First-principles data

Ta3W5Pt (P4/nmm); DFT-r2SCAN; density: 18.56 g/cm³; energy above competing phases: 15 meV/atom; cohesive energy: 7.93 eV/atom; states at Fermi level: 0.34 per eV per atom
SrTa$_{2}$N$_{2}$(01$\bar{1}$5) (R$\bar{3}$m); DFT-r2SCAN; work function: 2.6 eV
LiCuAl (P3m1); DFT-r2SCAN; formation energy: -0.2 eV/atom
Ti$_{6}$Al$_{2}$O (Fm$\bar{3}$m), interstitial hydrogen atom (H$_{i}$); the study of a defect (r²SCAN, against HSE06's band edges); defect's formation energy in mid-gap, under the growth that favours it: -0.22 eV
NaNb4C3S2 (P-3m1); DFT-r2SCAN; volume: 14 Å³/atom
Hf$_{2}$MoAl$_{3}$ (R$\bar{3}$m); DFT-r2SCAN; mean energy of a set of vacancies: 2.49 eV
V$_{2}$O$_{5}$(001) (C2/m); DFT-r2SCAN; ionization potential: 9.0 eV
Ca$_{9}$As$_{2}$S$_{6}$ (P$\bar{3}$1m); DFT-HSE06; calculated least direct gap: 1.54 eV; calculated band gap with spin-orbit coupling: 1.07 eV
MgInF$_{3}$ (Pm$\bar{3}$m); DFT-HSE06; calculated band gap: 3.7 eV
In3GaO6 (R-3); DFT-HSE06; formation energy: -1.7 eV/atom
Mn$_{4}$ScN$_{5}$ (Immm); DFT-PBEsol; bulk modulus: 212 GPa
TeSe$_{2}$ (P$\bar{3}$m1); r²SCAN+rVV10; density: 5.76 g/cm³; energy above competing phases: 12 meV/atom; cohesive energy: 2.64 eV/atom
MgHf3O (Pm-3m), (211) surface; r²SCAN+rVV10; surface energy: 1.9 J/m2
Li$_{8}$Ag$_{31}$AuF$_{40}$(011) (P1); DFT-r2SCAN (remark: may be polar); surface energy: 0.5 J/m2
rock-salt HfC; DFT-r2SCAN; formation energy: -1.1 eV/atom [lab value: formation enthalpy -230.3 kJ/mol (B1, 298 K)]
B$_{5}$C$_{6}$N$_{5}$ (Cc); DFT-r2SCAN; electronic permittivity by r2SCAN: 7.02
Ac$_{4}$FeAl$_{3}$O$_{12}$ (R$\bar{3}$m); r²SCAN+U; volume: 12 Å³/atom
CoNi(001) (Pmma); DFT-r2SCAN; work function: 4.8 eV
TaGe(201) (P2$_{1}$3); DFT-r2SCAN; work function: 4.3 eV
Ba$_{4}$Mn$_{3}$Hf(PO$_{4}$)$_{8}$ (C2/m); r²SCAN+U; calculated band gap: 2.1 eV
ordered Na$_{0.5}$Li$_{0.5}$Hg$_{0.5}$Zn$_{0.5}$GaS$_{3}$ (C2); derived from HSE06, and from the study of doping limits (r²SCAN, against HSE06's band edges); span between the two doping limits: 0.56 eV
CuZn2GaTe4 (Pc), (010) surface; DFT-r2SCAN; ionization potential: 5.0 eV
Cd$_{2}$PCl(101) (I$\bar{4}$2d); DFT-r2SCAN; surface energy: 0.3 J/m2
YHfPd$_{6}$ (P6$_{3}$/mmc); DFT-r2SCAN; formation energy: -0.9 eV/atom
NaLaHf$_{2}$O$_{6}$ (Pmn2$_{1}$); DD-RSH-CAM with spin-orbit coupling; calculated excess of the least direct gap over the band gap by DD-RSH-CAM: 0.00 eV
Ni$_{10}$Co$_{5}$O$_{16}$ (C2); r²SCAN+U; formation energy: -1.2 eV/atom
YRh$_{3}$(01$\bar{1}$8) (R$\bar{3}$m); DFT-r2SCAN; surface energy: 1.9 J/m2
Li$_{12}$Ge$_{2}$S$_{5}$ (R$\bar{3}$m); r²SCANh; formation energy: -1.3 eV/atom
AcBiAl₂O₆ (Imm2); DFT-HSE06; calculated least direct gap: 4.90 eV; density: 8.61 g/cm³; energy above competing phases: 43 meV/atom
PaHfC$_{2}$ (R$\bar{3}$m); DFT-r2SCAN; mean surface energy of the equilibrium shape: 1.53 J/m²; flatness of the equilibrium shape: 1; elongation of the equilibrium shape: 1.01; formation energy of a 5 nm particle: -0.585 eV per atom
Sb(SeO$_{3}$)F$_{3}$ (P$\bar{1}$); vdW-DF-cx; magnetic moment: 0.0 μB/atom
LiRhZnGe(110) (F$\bar{4}$3m); DFT-r2SCAN (remark: on (110), nearest to Rh); barrier to splitting gaseous H2 in r2SCAN: 0.18 eV